Computed values

Al5CoSc3 in Amm2, point defect Ir_Co, 1 in 4 by HSE06 -> substitution energy E_sub -2.20 eV
Zn2TiO4 in P4322, P substituting for O (next to 1 Ti and 3 Zn), 1 in 16 by MACE-MPA-0 (machine-learned potential) -> substitution energy E_sub 5.17 eV
Pt2SiSr in P3212, point defect La_Sr, 1 in 9 by r2SCAN -> substitution energy E_sub -0.60 eV
CaF6Sn in Fm-3m, point defect Ga_Sn, 1 in 4 by PBEsol -> substitution energy E_sub 3.14 eV
KCuO in I4/mmm, Rb substituting for K, 1 in 12 by PBEsol -> substitution energy E_sub 0.11 eV
δ′-NNb in P63/mmc, point defect Pd_Nb, 1 in 18 by HSE06 -> substitution energy E_sub 4.25 eV
Al4CoCuNi2 in R-3m, point defect Ag_Ni, 1 in 8 by r2SCAN-L (remark: doubtful: it includes the strain energy of another functional's geometry) -> substitution energy E_sub 2.02 eV
Al3InN2P2 in P3m1, point defect Ga_Al (site 2 of 3), 1 in 12 by LAK (remark: doubtful: it includes the strain energy of another functional's geometry) -> substitution energy E_sub 0.87 eV
HfS2Se2Sn in C2, point defect As_S (3-fold site), 1 in 8 by r2SCAN -> substitution energy E_sub 1.86 eV
CHf3N6Zr4 in P1, point defect B_N (site 1 of 6), 1 in 12 by mBEEF (remark: doubtful: it includes the strain energy of another functional's geometry) -> substitution energy E_sub 1.94 eV
tetragonal zircon BiVO4 in I41/amd, Al substituting for V, 1 in 6 by HSE06 (remark: doubtful: it includes the strain energy of another functional's geometry) -> substitution energy E_sub 4.63 eV
BaGa2O4 in Ama2, Ge substituting for Ga, 1 in 12 by PET-OMat-S (machine-learned potential) -> substitution energy E_sub 0.61 eV
FePt2Zn in P4/mmm, point defect Cr_Fe, 1 in 8 by PBEsol (remark: doubtful) -> substitution energy E_sub -0.11 eV
C2N4Nb3Zr3 in P4mm, point defect Pb_Nb (site 1 of 3), 1 in 12 by HSE06 (remark: doubtful: it includes the strain energy of another functional's geometry) -> substitution energy E_sub 6.14 eV
Al5W in P6322, point defect Zn_Al (site 1 of 3), 1 in 40 by r2SCAN+SOC -> substitution energy E_sub 0.57 eV
Cd3S5Zn2 in Cm, point defect Ga_Cd (site 2 of 3), 1 in 9 by PET-OMat-S (machine-learned potential) -> substitution energy E_sub 0.31 eV